First-principles data

formula	symmetry	method	remark	formation energy [eV per atom]
K3Ba6BiSb2O3	C2/m	optPBE-vdW	doubtful: it includes the strain energy of another functional's geometry	-1.6